Within r²SCAN, Mg_{Ti} (next to 4 Co, 1 Ir and 9 Ti) in Co1 Ir1 Ti4 (space group P4/mmm) (sublattice concentration 1/16) is found to have an energy of substitution of 1.4 eV.

Cs_{Ba} in Ba2 Ge4 Ir1 Pt3 (space group P-4m2) (sublattice concentration 1/8) was studied in r²SCAN, where its energy of substitution equals 2.8 eV.

Ti_{Cd} in Cd1 Cu2 S4 Si1 (space group Pmn2_1) (sublattice concentration 1/4) was studied in HSE06, where its energy of substitution equals -1.0 eV.

Within LDA, Sn substituting for Pb (site 2 of 7) in Pb7S3Se3Te (space group Cm) (1 in 21) (remark: doubtful: it includes the strain energy of another functional's geometry) is found to have an energy of substitution of 0.2 eV.

Ag substituting for Ga in V2GaC (space group P63/mmc) (1 in 8) was studied in MACE-MPA-0 (machine-learned potential), where its energy of substitution equals 1.4 eV.

Ag substituting for Ru in Ru2B3 (space group P63/mmc) (1 in 16) was studied in BEEF-vdW, where its energy of substitution equals 4.4 eV.

Pb_{Ge} in Ge1 Hf1 O4 (space group I4_1/a) (sublattice concentration 1/4) was studied in PBEsol, where its energy of substitution equals 3.5 eV.

P_{As} in a sheet of As1 Sn1 (sublattice concentration 1/18) was studied in PBEsol, where its energy of substitution equals 0.1 eV.

Hg substituting for In in InGaAlN3 (space group Cc) (1 in 6) was studied in HSE06 (remark: doubtful: it includes the strain energy of another functional's geometry), where its energy of substitution equals 3.9 eV.

Within PET-OMat-S (machine-learned potential), Zn_{Ga} in Co1 Ga1 Pd1 Ti1 (space group I-4m2) (sublattice concentration 1/8) is found to have an energy of substitution of 0.4 eV.

Within r²SCAN, Sb_{Si} in C2 Hf1 Si1 (space group P-4m2) (sublattice concentration 1/8) is found to have an energy of substitution of 2.2 eV.

Ni_{Si} in Al3 Fe1 Si2 Ti3 (space group P31m) (sublattice concentration 1/6) was studied in LAK (remark: doubtful: it includes the strain energy of another functional's geometry), where its energy of substitution equals -0.1 eV.

Within rev-vdW-DF2, As substituting for S (next to 1 Re and 2 W) in a sheet of TaWReS6 (1 in 30) (remark: doubtful: it includes the strain energy of another functional's geometry) is found to have an energy of substitution of 2.1 eV.

Zn_{Al} (11-fold site) in epsilon-Fe5Al8 (sublattice concentration 1/16) was studied in r²SCAN, where its energy of substitution equals 0.3 eV.

Within PET-OMAD-S (machine-learned potential), P_{N} (next to 1 Ga and 3 In) in As1 Ga1 In1 N1 (space group Cm) (sublattice concentration 1/8) is found to have an energy of substitution of -0.3 eV.

Within PBEsol, La_{Y} in Au1 In8 Y2 (space group Cmmm) (sublattice concentration 1/6) is found to have an energy of substitution of -0.3 eV.